Calculated properties

HgZnSeTe (R3m) by DFT (PBEsol) -> elastic modulus C44 16.11 GPa, VRH Poisson's ratio 0.343, vL (polycrystal) 3.204 km/s, transverse acoustic velocity vT in polycrystalline form 1.566 km/s, θD from the mean sound velocity 171.8 K
Cs2HgO2 (I4/mmm) by PET-OMAD-S (machine-learned potential) -> elastic modulus C44 8.48 GPa, VRH Poisson's ratio 0.319, vL (polycrystal) 2.477 km/s, transverse acoustic velocity vT in polycrystalline form 1.277 km/s, θD from the mean sound velocity 141.2 K
tetragonal intermetallic TiAg3 (P4/mmm) by EAM (force field) -> elastic modulus C44 45.48 GPa, VRH Poisson's ratio 0.368, vL (polycrystal) 4.013 km/s, transverse acoustic velocity vT in polycrystalline form 1.836 km/s, θD from the mean sound velocity 237.8 K
rock-salt titanium(IV) carbide by DFT (PBE) -> elastic modulus C44 169.6 GPa, VRH Poisson's ratio 0.212, vL (polycrystal) 10.07 km/s, transverse acoustic velocity vT in polycrystalline form 6.089 km/s, θD from the mean sound velocity 924.4 K; vs experiment: C44 180.9 GPa (single crystal, 298 K), Poisson's ratio 0.19 (bulk value), longitudinal speed of sound 10.09 km/s (ceramic, 96% dense, pulse-echo ultrasonic), transverse speed of sound 6.1 km/s (ceramic, 96% dense, pulse-echo ultrasonic), Debye temperature 940 K (from elastic constants, per gram-atom basis, average or preferred value)
tetragonal BGaP2 (P-4m2), -1.5% biaxial strain in the (001) plane by DFT (PBEsol) -> elastic modulus C44 99.93 GPa, E_strain 5.430 meV atom⁻¹, mean in-plane stress σ∥ (positive = tensile) -3.518 GPa, VRH Poisson's ratio 0.232, vL (polycrystal) 7.807 km/s, transverse acoustic velocity vT in polycrystalline form 4.611 km/s
cubic intermetallic AuAgCd2 (Fm-3m) by DFT (PBEsol) -> elastic modulus C44 56.35 GPa, VRH Poisson's ratio 0.420
tetragonal TiTaGe2 (titanium tantalum germanide) (P4mm) by PET-MAD-S 1.6 (machine-learned potential) -> elastic modulus C44 22.74 GPa, VRH Poisson's ratio 0.310, vL (polycrystal) 4.649 km/s, transverse acoustic velocity vT in polycrystalline form 2.439 km/s, θD from the mean sound velocity 318.3 K
trigonal InGaAlP3 (indium gallium aluminum phosphide) (P3m1) by GFN1-xTB (tight binding) -> elastic modulus C44 29.28 GPa, VRH Poisson's ratio 0.297, hardness (Vickers, empirical estimate) 5.011 GPa, vL (polycrystal) 5.626 km/s, transverse acoustic velocity vT in polycrystalline form 3.024 km/s, θD from the mean sound velocity 352.3 K